Simulation summary

HSE gives Sc2TeSe (space group R-3m) (remark: doubtful: it includes the strain energy of another functional's geometry) an energy per atom referenced to the P63/mmc structure of 67.14 meV/atom.

BEEF-vdW predicts that ZrCo3B (space group Pm-3m) has an enthalpy of formation of -0.4 eV/atom.

HSE gives BaIrGe (space group P4/nmm) a C33 of 23.32 GPa, a C44 of 5.73 GPa, an isotropic Poisson ratio (VRH) of 0.234, an isotropic aggregate V_P of 2.730 km/s, a transverse elastic wave velocity in the polycrystal of 1.608 km/s and an elastic Debye temperature θ_D of 172.1 K.

r²SCAN predicts that PtAg3 (space group Pm-3m) (+3% uniaxial strain along [111], other dimensions held) has a calculated E_g of 0.0 eV.

r²SCAN predicts that NiInSn (space group Ima2) has a calculated density of 8.765 g/cm³, a mean nearest-neighbour (NN) spacing of 2.730 Å, a lattice parameter a of 5.442 Å, a cell length b of 6.380 Å, a unit cell dimension c of 6.378 Å and an average Ni-site bond length (10 nearest neighbors) of 2.734 Å.

r²SCAN predicts that SrPtO3 (space group Cmcm) has a minimum optical phonon frequency ω_min at the Γ point (imaginary modes negative) of 106.9 1/cm, an average high-frequency dielectric constant of 6.584 and a n_∞ (orientational average) of 2.566.

BEEF-vdW predicts that Ca2Pt2Ga (space group Immm) has a volume of 22 Å³ per atom.

DFT-LDA predicts that GeC2O4 (space group C2/c) (remark: without LO-TO splitting) has an ω_max(Γ) of 1695 1/cm.

DFT-LDA gives SrIr2In2 (space group I4/mmm) an enthalpy of formation of -0.3 eV/atom.

HSE predicts that CdHg3S2Te2 (space group Amm2) has a volume of 30 Å³ per atom.

HSE12 predicts that Mg3N2 (magnesium nitride) (space group P6_3/mmc) (-1.5% biaxial strain in the (0001) plane) has a volume of 12 Å³ per atom.

r²SCAN+D3(BJ) predicts that CaClAt (space group P4/nmm) has a largest normal-mode wavenumber at the simulation cell's Brillouin-zone center of 251.0 1/cm.